Computed values

V<sub>2</sub>SiO<sub>4</sub> in Fd-3m, start: r²SCAN by G0W0 from r2SCAN → fundamental gap from single-shot GW on top of r²SCAN 2.38 eV, minimum spin-conserving direct band gap (r2SCAN+G0W0) 2.38 eV, exchange splitting of the conduction band minimum from G0W0 on top of r2SCAN 0.00 eV, energy separation between the spin-up and spin-down valence band maxima in single-shot GW starting from r2SCAN 0.00 eV
V4MnIr in P3m1 by r²SCAN → maximum local moment m<sub>max</sub> 2.06 Bohr magnetons, magnetisation μ<sub>0M</sub> 0.02 T, absolute value of the spin polarization at E<sub>F</sub> 60 %
Mg<sub>4</sub>NiO<sub>5</sub> in I4/m by HSE06 → B (HSE06) 175 GPa, G<sub>HSE06</sub> 128 GPa, HSE06 Young's modulus 309 GPa
PbGeTe<sub>2</sub> in Fd-3m by r2SCAN+rVV10 → shear modulus 35.4 GPa, elastic modulus (E) 86 GPa
BaMnNbO5 in P-1 by r2SCAN+U → mean atomic volume 12.7 Å³/atom
XeBr<sub>2</sub> in Pmma, spin-paired calculation by r2SCAN+rVV10 → D<sub>calc</sub> 4.05 g/cm³, E<sub>coh</sub> per atom 1.05 eV atom⁻¹
Al<sub>2</sub>RhO<sub>5</sub> in P-1 by r²SCAN (remark: the magnetic order is undecided) → maximum local moment m<sub>max</sub> 0.48 Bohr magnetons, magnetisation μ<sub>0M</sub> 0.00 T, energy of the lowest non-ferromagnetic order relative to the ferromagnetic state -8 meV per magnetic atom
Sc<sub>2</sub>MgGeP<sub>4</sub> in P3m1 by r2SCAN+rVV10 → net spin moment 0.00 μB per atom
PrEuTiO4 in P-1 by r2SCAN+U (remark: 4f moments left out) → maximum local moment m<sub>max</sub> 6.63 Bohr magnetons, magnetisation μ<sub>0M</sub> 0.96 T, energy of the lowest non-ferromagnetic order relative to the ferromagnetic state 2 meV per magnetic atom
Sr<sub>5</sub>GeAs<sub>2</sub> in Pnma by HSE06 → mean atomic volume 33.1 Å³/atom
BiInO<sub>3</sub> in Pbam by r²SCAN → net spin moment 0.00 μB per atom
C<sub>2</sub>OF<sub>6</sub> in C2 by optB86b-vdW → E<sub>form</sub> -1.77 eV atom⁻¹
Cs<sub>4</sub>BiB<sub>3</sub>N<sub>6</sub> in Im-3m by r²SCAN → D<sub>calc</sub> 5.06 g/cm³, decomposition energy ΔE<sub>d</sub> (compound minus competing phases) 815 meV atom⁻¹, E<sub>coh</sub> per atom 3.72 eV atom⁻¹, density of states at the Fermi energy 0.52 per eV per atom
Nd<sub>2</sub>Pd<sub>3</sub>Sb<sub>4</sub> in P2<sub>1</sub>/m by r2SCAN+rVV10 → D<sub>calc</sub> 8.73 g/cm³, decomposition energy ΔE<sub>d</sub> (compound minus competing phases) 26 meV atom⁻¹, density of states at the Fermi energy 0.42 per eV per atom
Hf<sub>2</sub>Mn<sub>2</sub>CoGa in C2/m by r²SCAN → maximum local moment m<sub>max</sub> 3.03 Bohr magnetons, magnetisation μ<sub>0M</sub> 0.00 T, absolute value of the spin polarization at E<sub>F</sub> 0.00 %, energy of the lowest non-ferromagnetic order relative to the ferromagnetic state -9 meV per magnetic atom
Zn<sub>4</sub>BeO<sub>5</sub> in P2<sub>1</sub> by r²SCAN → decomposition energy ΔE<sub>d</sub> (compound minus competing phases) 25 meV atom⁻¹
Hf<sub>2</sub>Ta<sub>4</sub>VW<sub>6</sub> in Cm by r²SCAN (remark: the magnetic order is undecided) → maximum local moment m<sub>max</sub> 0.12 Bohr magnetons, magnetisation μ<sub>0M</sub> 0.02 T, absolute value of the spin polarization at E<sub>F</sub> 2 %, energy of the lowest non-ferromagnetic order relative to the ferromagnetic state 0.0 meV per magnetic atom
Sr<sub>2</sub>Be<sub>3</sub>Al<sub>2</sub>B<sub>2</sub>O<sub>11</sub> in I-4m2, spin-paired calculation by r²SCAN → mean atomic volume 9.3 Å³/atom
La<sub>2</sub>PNSe<sub>4</sub> in P2<sub>1</sub> by r2SCAN+rVV10 → theoretical smallest valence-to-conduction band separation at the same k-point 1.21 eV
Li2PtO2 in Immm by r²SCAN → E<sub>form</sub> -1.47 eV atom⁻¹
FeCrO<sub>3</sub> in R-3 by r2SCAN+U → bulk modulus B<sub>0</sub> 164 GPa
Fe2TiAl in Fm-3m by PBEsol → shear modulus 115 GPa, elastic modulus (E) 290 GPa
Cu9ZnTa4Ni2S16 in I-42m by r²SCAN → D<sub>calc</sub> 5.03 g/cm³, decomposition energy ΔE<sub>d</sub> (compound minus competing phases) 64 meV atom⁻¹, E<sub>coh</sub> per atom 4.60 eV atom⁻¹
Ca<sub>4</sub>SnBi<sub>4</sub> in Fd-3m by r²SCAN → D<sub>calc</sub> 5.84 g/cm³, decomposition energy ΔE<sub>d</sub> (compound minus competing phases) 174 meV atom⁻¹, E<sub>coh</sub> per atom 2.96 eV atom⁻¹, density of states at the Fermi energy 0.75 per eV per atom
RbHg<sub>2</sub>Cd<sub>2</sub>As<sub>3</sub> in Pmmm, (103)-oriented surface by r2SCAN+rVV10 (remark: perhaps lowered by a distortion) → γ<sub>surf</sub> 0.37 J/m2
MnFe<sub>2</sub>CoB<sub>4</sub> in Pm by r²SCAN → mean atomic volume 8.1 Å³/atom
Ca<sub>3</sub>Pm<sub>3</sub>TlSnN<sub>2</sub> in R-3m by r2SCAN+rVV10 → min. optical phonon freq. (Γ point) -33 cm⁻¹, ω<sub>max</sub>(Γ) without LO-TO splitting 437 cm⁻¹
MnAl<sub>2</sub>O<sub>5</sub> in C2/c by HSE06 (remark: the magnetic order is undecided) → net spin moment 0.00 μB per atom
ZnBe<sub>2</sub>S<sub>3</sub> in P4<sub>2</sub>/mnm by r2SCAN+rVV10 → D<sub>calc</sub> 3.00 g/cm³, decomposition energy ΔE<sub>d</sub> (compound minus competing phases) 70 meV atom⁻¹, E<sub>coh</sub> per atom 4.19 eV atom⁻¹
LiZr<sub>2</sub>PS<sub>2</sub> in P6<sub>3</sub>/mmc by r²SCAN → D<sub>calc</sub> 4.27 g/cm³, decomposition energy ΔE<sub>d</sub> (compound minus competing phases) 41 meV atom⁻¹, E<sub>coh</sub> per atom 5.36 eV atom⁻¹, density of states at the Fermi energy 0.32 per eV per atom
BO in Pnnm by derived from diffusion Monte Carlo on cohesion (with LDA's fixed nodes) and from the RPA on formation and cohesion (on r2SCAN's orbitals) → cohesive energy missed by the RPA 0.35 eV atom⁻¹
Ag<sub>2</sub>InAs in F-43m by r2SCAN+rVV10 → D<sub>calc</sub> 8.62 g/cm³, decomposition energy ΔE<sub>d</sub> (compound minus competing phases) 340 meV atom⁻¹, E<sub>coh</sub> per atom 2.85 eV atom⁻¹, density of states at the Fermi energy 0.16 per eV per atom